Calculated properties

* Ru (P63/mmc), cleavage through a sheet of Cd on Ru sites in the (0001) plane, 3.95 Cd per nm² or 1 per 4 primitive cells of the plane, neutral cell, cut between atomic planes 2.13 Å apart: RPBE on rescaled r2SCAN geometries (remark: not checked against measurements; may be of another magnetic state) rigid ΔW_sep per Cd atom (doped minus pure crystal) -1.69 eV, maximum traction under rigid separation (estimated at the r2SCAN peak-traction opening) 28.3 GPa, relative change in maximum cleavage stress with respect to the pristine crystal, estimated at the separation where the r²SCAN traction peaks -19.0 %
* bare RuAl(110), surface Al atom (bonded to 6 Ru and 3 Al, and to Ni of the adsorbate; 0.1 Å below the adsorbate-free surface's top heavy atom; one of 2 alike) beside intact adsorbed NiCp2, coverage 1.00 per nm²: PBEsol ΔSCF on r2SCAN+rVV10 geometries (remark: its lab check passed, but had no case like this; partly dissociated, with a bond stretched by over 18%; its calibration, in a metal, may not carry over) EB(Al 2p3/2) (EF = 0, calibrated to one experimental line) 71.71 eV
* the reaction Ta(N(CH3)2)4(NH3)* → Ta(N(CH3)2)4(NH2)* + H* on N-terminated ε-TaN(10-11): rev-vdW-DF2 (remark: this method puts whole depositions too far uphill) reaction energy with each species adsorbed separately -1.63 eV
* a-InGaO (In:Ga = 2:1), In atom (bonded to 6 O at 2.06 to 2.39 Å), defect-free, quenched sample 7: HSE06 on r2SCAN geometries (remark: such values missed their lab check, which had only other elements; a learned potential made the glass; the sign means little, as η is near 1) ¹¹⁵In NQCC (C_Q) 276 MHz
* (0001) surface of β-Si3N4 bearing 6.0 NH2 and 6.0 NH per nm², with 4.0 NH2 per nm² replaced by Cl, one impact of a neutral 25 eV Ar atom, incident along the normal, on a line that passes 1.45 Å from Cl 0.3 Å above the top and 1.65 Å from H 0.8 Å below the top, slab at 0 K, depths below the host's highest atom, negative above it: r2SCAN molecular dynamics (remark: one trajectory, not a mean) slab kinetic energy at 41.4 fs 8.37 eV, slab kinetic energy at 44.1 fs 9.16 eV, slab kinetic energy at 96 fs 6.01 eV, slab kinetic energy at 159.1 fs 7.11 eV, slab kinetic energy at 202.6 fs 5.71 eV, slab kinetic energy at 262.6 fs 4.90 eV
* bare Cu(100) surface, band of the symmetric Cu-N stretch of N bonded to two C and two Cu (mixed with the motion of the slab's own bonds; one mode per cell) at the reacting site after the step SiMe3(NMe2) → SiMe3* + NMe2*, 1.0 nm² cell: r2SCAN+rVV10 (remark: the product may have lower forms) mean length of the bonds involved in the stretch 1.992 Å, longitudinal interatomic force constant (Cartesian IFC) of the bond 5.2 eV/Å², contribution of the assigned motion to the band 37 %
* [Zn(C6H12NO4)(H2O)2]⁺ dissolved in water, distorted octahedral, singlet, ligand bound by 2 alcohol OH, 1 amine N and 1 carboxyl O, protonated at coordinated alcohol O ×2; ligand, in any protonation state: bicinate: B3LYP-D4/C-PCM with no outer waters bond length r(Zn–O) to the ligand's carboxyl group 2.047 Å, zinc–amine nitrogen bond length 2.166 Å, r(Zn–OH), ligand alcohol 2.186 Å, distance from Zn to the nearest coordinated water oxygen 2.087 Å, greatest zinc–oxygen bond length to an aqua ligand 2.153 Å
* 1L-MoS2 after adsorption of 2.9 H/nm², reaction 1/2 H2(g) → H(surface), 1.40 nm² cell: HSE06//r2SCAN+rVV10 (remark: not checked against measurements; a rebuilt layer, which a real surface needn't reach) coverage-averaged reaction energy, 0 → this coverage 1.08 eV, mean energy change of the reaction on going from 1.4 nm⁻² to this coverage 0.83 eV
* monoclinic hafnium(IV) oxide (P21/c, monoclinic), complex formed by In replacing Hf and an interstitial Li atom (In_Hf–Li_i), charge +1, spin 1/2, about C1 symmetry, nucleus: O with 2 Hf at 2.07 to 2.11 Å, 1 In at 2.28 Å and 1 O at 2.33 Å, 2.33 Å from the atom with the most spin: HSE06 oxygen-17 hyperfine interaction tensor eigenvalue closest to zero 18.2 MHz, oxygen-17 hyperfine interaction tensor eigenvalue with the middle absolute value 19.6 MHz, largest-magnitude principal value of the ¹⁷O hyperfine tensor -192 MHz, core spin-polarisation contribution to A_iso(¹⁷O) 60.3 MHz
* Si(100)-(2×1), with one NH2 and one H on each dimer, and every NH2 on the same side of the row, O atom (in O2Ru; bonded to Ru, and to 2 Si of the surface) of reacted RuO4 (split into ORu (on Si) and 3 × O (on Si)), coverage 0.85 per nm²: PBEsol ΔSCF on r2SCAN+rVV10 geometries (remark: not checked against measurements; other products may be lower) O 1s binding energy minus that of O bonded to Ru in gaseous RuO4 -3.67 eV
* intermediate in the gas-phase ligand-exchange reaction CuI + AlH(CH3)2 → CuH + Al(CH3)2I, singlet, with both the old and the new bonds: PBE0-D3(BJ)//ωB97X-D3(BJ) (remark: not checked against measurements) ΔH_298 with respect to the isolated reactants -168.7 kJ mol⁻¹
* regular Hf-O bond near the o-HfO2(100)/a-SiO2 interface, 0.6 Å into the orthorhombic HfO2 from interface 1, total charge 0, reaction: Hf-O + H2 → Hf-H + H-O: r2SCAN (remark: one path at one site in one model; not checked against measurements) barrier for the forward reaction 1.68 eV, reverse activation energy 0.83 eV, energy of the final state relative to the initial state 0.85 eV
* a single Cr adatom on Rh(111): PBEsol (remark: the same calculation in r2SCAN+rVV10 missed its lab check on barriers; functionals disagree on its spin) adatom migration barrier for hopping in the most favorable direction 0.178 eV
* a-In–Ga–Zn–O with cation ratio In:Ga:Zn = 3:1:2, O atom (bonded to 3 In and 1 Zn; 3.91 Å from the defect) at interstitial H (charge +1; as a hydroxyl; nearest metals In at 2.4 Å, In at 2.4 Å, Ga at 2.4 Å, Zn at 2.6 Å and Zn at 3.2 Å): LAK on r2SCAN geometries (remark: such values missed their lab check; a learned potential made the glass) oxygen-17 quadrupolar coupling C_Q -2.01 MHz
* 2H-aluminium nitride, Al self-interstitial (Al_i), net spin 0 μB at charge +3 and 1 μB at charge +2, in a metastable form at charge +2: HSE06 (remark: one charge is never the lowest (negative U); one vibration describes it poorly; such values missed their lab check) dimensionless Huang–Rhys coupling constant S for the defect relaxing in charge state +3 from its charge +2 geometry 45, 1D effective phonon energy ħΩ, charge +3, +3/+2 CCD 36 meV, 1D effective phonon energy ħΩ, charge +2, +3/+2 CCD 30 meV, full width at half maximum of the emission band at 0 K for hole capture at charge +2 0.47 eV
* aqueous [Cu(C6H5O3)(H2O)2], tetrahedral, singlet, ligand bound by 1 carbonyl O and 1 phenolic O; ligand, in any protonation state: maltolate: ωB97M-V/SMD//B3LYP-D4 with 12 explicit outer waters total intrinsic atomic orbital (IAO) charge on the outer waters -0.14 e